| formula | symmetry | theory | remark | result |
|---|---|---|---|---|
| Im-3m Ta(110) on Fm-3m HfB12(100), fit 2 | - | r²SCAN+rVV10 | - | separation work 5.04 J/m2; shortest nearest-neighbour distance across the interface 2.16 angstrom; work function of the film minus that of the substrate 0.262 eV |
| orthorhombic BaBr2 (101) deposited on rhombohedral RbYS2 (10-11) | - | r²SCAN+rVV10 | - | separation work 0.536 J/m2; shortest nearest-neighbour distance across the interface 3.00 angstrom; interfacial dipole shift 1.55 eV |
| cubic Cu (100) deposited on monoclinic Ca3V2O8 (11-2) | - | r²SCAN+rVV10 | this method failed a lab check: work of separation | separation work 0.950 J/m2 |
| P4/mmm FePd(100) on I-42d CuGaS2(110) | - | r²SCAN+rVV10 | - | shortest nearest-neighbour distance across the interface 2.23 angstrom; interfacial dipole shift -0.934 eV |
| Tb/ZnS (001) metal-semiconductor junction | - | r²SCAN with HSE06 band edges | this method failed a lab check: a barrier's change between two contacts on one III–V crystal; this method failed a lab check: a barrier's change between two nitrides or other such compounds on Si or Ge; 4f levels left out | electron barrier height 1.40 eV; hole barrier height 1.96 eV |
| cubic ZnSe (110)/cubic MgAl2O4 (110) interface | - | r²SCAN+rVV10 with HSE06 band edges | - | VBM of the film relative to the substrate 2.80 eV; CBM of the film relative to the substrate -2.13 eV |
| yttrium plutonium selenide (Y5Pu3Se8) | R-3m | r2SCAN | the magnetic order is undecided | magnetization M 1.10 μB per atom |
| cubic SrZrO3 (110) deposited on cubic Ge (110), coincidence cell 2 | - | r²SCAN+rVV10 | - | separation work 1.41 J/m2; shortest nearest-neighbour distance across the interface 1.90 angstrom; interfacial dipole shift -1.45 eV |
| CH/InSe vdW heterojunction | - | HSE06 with r²SCAN's spin-orbit shift | - | calculated E_g(bottom layer) 2.39 eV; calculated E_g(top layer) 4.32 eV |
| tetragonal Cu2WS4 (001)/cubic Ge (100) interface | - | r²SCAN+rVV10 with HSE06 band edges | - | VBM of the film relative to the substrate -1.23 eV; CBM of the film relative to the substrate 0.396 eV |
| P-3m1 SnS2(0001) on Fm-3m ZrO2(111), fit 2 | - | r²SCAN+rVV10 with HSE06 band edges | - | VBM of the film relative to the substrate 0.636 eV; CBM of the film relative to the substrate -2.08 eV |
| orthorhombic ZrSi2 (010) deposited on trigonal ZrSe2 (0001) | - | r²SCAN+rVV10 | - | shortest nearest-neighbour distance across the interface 2.68 angstrom; interfacial dipole shift -1.10 eV |
| cubic MgPd (110) deposited on monoclinic ZrS3 (001) | - | r²SCAN+rVV10 | this method failed a lab check: work of separation | separation work 1.30 J/m2 |
| Imma Ca3GeO(110) on P63/mmc MoS2(0001) | - | r²SCAN+rVV10 | - | separation work 0.791 J/m2; shortest nearest-neighbour distance across the interface 2.51 angstrom; interfacial dipole shift -1.87 eV |
| α-YSF | P4/nmm | r²SCAN+rVV10 | - | shear modulus 64 GPa; Young's modulus 162 GPa |
| cubic NiSi2 (111) contact on cubic CaF2 (111), coincidence cell 3 | - | r²SCAN+rVV10 with HSE06 band edges | this method failed a lab check: a barrier's change between two metals on one substrate | electron barrier height 2.81 eV; hole barrier height 6.68 eV |
| tetragonal MnO2 (100)/TiO2 (100) (P42/mnm) interface | - | r²SCAN+rVV10 with HSE06 band edges | - | VBM of the film relative to the substrate 0.235 eV; CBM of the film relative to the substrate -1.36 eV |
| I4/mmm Mn2Au(001) on P4/nmm BaHBr(001) | - | r²SCAN+rVV10 with HSE06 band edges | this method failed a lab check: a barrier's change between two metals on one substrate | electron barrier height 1.83 eV; hole barrier height 2.25 eV |
| P-6m2 WC(11-20) on P-62m Pt2Ge(11-21) | - | r²SCAN+rVV10 | - | separation work 4.07 J/m2; shortest nearest-neighbour distance across the interface 2.01 angstrom; work function of the film minus that of the substrate -0.593 eV |
| cubic LaPt2 (100) deposited on orthorhombic Ca2Sn (001) | - | r²SCAN+rVV10 | - | shortest nearest-neighbour distance across the interface 2.67 angstrom; interfacial dipole shift 1.07 eV |
| F-43m YNiBi(100) on I-42m Cu2CdSiTe4(001) | - | r²SCAN+rVV10 | - | separation work 1.68 J/m2; shortest nearest-neighbour distance across the interface 2.52 angstrom; interfacial dipole shift -0.413 eV |
| I41/amd HfSiO4(100) on I-42d CdSnP2(101) | - | r²SCAN+rVV10 with HSE06 band edges | - | VBM of the film relative to the substrate -3.92 eV; CBM of the film relative to the substrate 2.17 eV |
| rhombohedral RbNdO2 (10-14)/tetragonal CuInS2 (110) interface | - | r²SCAN+rVV10 with HSE06 band edges | 4f levels left out | VBM of the film relative to the substrate -0.779 eV; CBM of the film relative to the substrate 2.82 eV |
| tetragonal HfO2 (001) deposited on tetragonal NiSi3P4 (102), coincidence cell 2 | - | r²SCAN+rVV10 | - | separation work 0.784 J/m2; shortest nearest-neighbour distance across the interface 1.62 angstrom; interfacial dipole shift -0.0197 eV |
| cubic TiN (100) deposited on hexagonal Ba4Ta2O9 (0001) | - | r²SCAN+rVV10 | - | shortest nearest-neighbour distance across the interface 2.83 angstrom; interfacial dipole shift 0.453 eV |
| Sr-terminated SrHfO3 (101) (orthorhombic perovskite structure) with a Cu (001) overlayer | - | r²SCAN+rVV10 with HSE06 band edges | - | electron barrier height 2.38 eV |
| rhombohedral CrGeTe3 (0001) deposited on hexagonal InGaO3 (0001) | - | r²SCAN+rVV10 | - | separation work 0.279 J/m2; shortest nearest-neighbour distance across the interface 3.32 angstrom; interfacial dipole shift -0.237 eV |
| rhombohedral PtCoO2 (01-12) deposited on cubic HoMg (110) | - | r²SCAN+rVV10 | - | separation work 3.78 J/m2; shortest nearest-neighbour distance across the interface 1.92 angstrom; work function of the film minus that of the substrate 1.24 eV |
| cubic HoHg (100) contact on tetragonal Ba2OTe (001) | - | r²SCAN+rVV10 with HSE06 band edges | this method failed a lab check: a barrier's change between two metals on one substrate; 4f levels left out | electron barrier height 0.0603 eV; hole barrier height 2.36 eV |
| 1L antimonene/HfN (100) interface | - | r²SCAN+rVV10 with HSE06 band edges | this method failed a lab check: a barrier's change between two contacts, against spectra | electron barrier height 0.632 eV; hole barrier height 0.837 eV |
| 1L MoTe2/Tl (10-10) interface | - | r²SCAN+rVV10 with HSE06 band edges | this method failed a lab check: a barrier's change between two contacts, against spectra | electron barrier height 0.345 eV; hole barrier height 1.03 eV |
| Pb(001) on MgF2(100) (rutile structure) | - | r²SCAN+rVV10 | - | interfacial distance 2.91 angstrom |